{"formula": "t-ZrO2 (001) on a BaO (100) substrate", "xc": "r2SCAN+rVV10", "W_sep [J m⁻²]": 0.37, "minimum interfacial distance [Å]": 2.90, "dipole potential step across the interface [eV]": 0.66}
{"formula": "MgS0.25Se0.75–Zn0.5625Cd0.4375Se heterointerface on InP(110)", "xc": "HSE06 + spin-orbit coupling", "conduction band step from the first layer to the second layer [eV]": -0.919, "valence band step from the second layer to the first layer [eV]": -0.936, "calculated bandgap of the first layer [eV]": 3.614, "calculated bandgap of the second layer [eV]": 1.759}
{"formula": "substitutional As on the Si site at the Ti5Si3(10-11)/Si(001) interface", "case": "1.69·10¹⁴ at./cm²", "xc": "r²SCAN", "remark": "another sort of site lies lower; an idealized interface; this method failed its lab check", "ΔSBH for electrons (doped − undoped) [eV]": 0.00}
{"formula": "LaH2 (110) contact to La2Zr2O7 (110)", "xc": "r2SCAN+rVV10 with HSE06 band edges", "remark": "this method failed a lab check: a barrier's change between two metals on one substrate", "n-type Schottky barrier [eV]": 1.07, "p-type Schottky barrier [eV]": 4.48}
{"formula": "KTaO3–LaAl0.5Lu0.5O3 heterointerface on SrTiO3(001)", "xc": "a dielectric-dependent hybrid + spin-orbit coupling", "valence band step from the second layer to the first layer [eV]": -0.413, "calculated bandgap of the first layer [eV]": 3.854, "calculated bandgap of the second layer [eV]": 6.658}
{"formula": "P6/mmm HfB2(10-11) on R-3 MgTiO3(0001)", "xc": "r2SCAN+rVV10", "remark": "this method failed a lab check: work of separation", "W_sep [J m⁻²]": 1.33}
{"formula": "amorphous Dy0.7Ge0.3O1.65 on 4H-SiC", "xc": "r2SCAN with hybrid band edges", "remark": "a learned potential made the glass; 4f levels left out", "valence band discontinuity (hole barrier) [eV]": 2.338}
{"formula": "Mo(110) on BN(0001) (layered boron nitride structure)", "xc": "r2SCAN+rVV10", "remark": "this method failed its lab check", "W_sep [J m⁻²]": 1.09, "work of adhesion (capped at twice the metal surface energy) [J m⁻²]": 1.09, "contact angle [degrees]": 132}
{"formula": "Fd-3m Ge(110) on R3m BaTiO3(11-20)", "xc": "r2SCAN+rVV10", "W_sep [J m⁻²]": 1.18, "minimum interfacial distance [Å]": 1.90, "dipole potential step across the interface [eV]": 1.37}
{"formula": "C_As substitutional defect at the interface between Pt(001) and GaAs(001)", "case": "1.56·10¹⁴ at./cm²", "xc": "r²SCAN", "remark": "an idealized interface; this method failed its lab check on Si and Ge", "E(As site, bulk GaAs) − E(main interface site) [eV]": 0.71, "energy with respect to the principal interfacial site when replacing As in the eighth atomic plane of GaAs [eV]": 0.62, "relative energy E_rel at the arsenic site in the 4th atomic plane of GaAs (main interface site as reference) [eV]": 0.40, "solute energy relative to the main interface site (substituted for As, second atomic layer on the GaAs side) [eV]": 0.00}
{"formula": "Hf0.9Zr0.1O2/4H-SiC", "xc": "r2SCAN with hybrid band edges", "remark": "a learned potential made the glass", "valence band discontinuity (hole barrier) [eV]": 2.053}
{"formula": "MgAg (100) on a HfGe2 (010) substrate", "xc": "r2SCAN+rVV10", "W_sep [J m⁻²]": 2.23, "minimum interfacial distance [Å]": 2.65, "contact potential difference [eV]": 0.33}